DFT results

adsorbate-free Ru (0001) facet, surface Ru atom (bonded to 9 Ru, and to C of the adsorbate; level with the adsorbate-free surface's top heavy atom; one of 3 alike) beside intact adsorbed CH3, surface concentration Γ = 0.99 nm⁻²; r2SCAN on r2SCAN+rVV10 geometries; net Bader charge of the ruthenium atom in the ground state: 0.06 e; Bader atomic charge q(Ru) in the core-hole final state, hole charge counted: -0.22 e